Calculated properties

When HCOOH* → CHOH* + O* on Rh(111) precovered with 3.0 PF3/nm² (surface cell area 1.01 nm²) is calculated with harmonic transition-state theory on optB88-vdW//rev-vdW-DF2 (remark: the same calculation in rev-vdW-DF2 missed its lab check on clean surfaces' barriers; the barrier may be too high, as the path starts above the reactants' lowest state), the log10 of the rate constant of the forward reaction in s⁻¹ at 200 °C is 1.2, the log10 of the rate constant of the forward reaction in s⁻¹ at 300 °C is 3.1 and the log10 of the rate constant of the forward reaction in s⁻¹ at 400 °C is 4.4.

When the reaction Mo(N(CH3)2)4* → Mo(CH3NCH2)(N(CH3)2)3* + H* on Mo(321) precovered with 10.8 H per nm² (surface cell area 1.67 nm²) is calculated with harmonic transition-state theory on optB88-vdW//rev-vdW-DF2 (remark: the same calculation in rev-vdW-DF2 missed its lab check on clean surfaces' barriers; the barrier may be too low, as DFT didn't follow the whole path; may be too fast, as any rise to the separated fragments isn't counted), the log10 of the rate constant of the forward reaction in s⁻¹ at 200 °C is 7.7, the log10 of the rate constant of the forward reaction in s⁻¹ at 300 °C is 8.5, the log10 of the rate constant of the forward reaction in s⁻¹ at 400 °C is 9.1 and the log10(reaction probability per collision from the gas) at 300 °C, site blocking by the layer ignored is 0.0.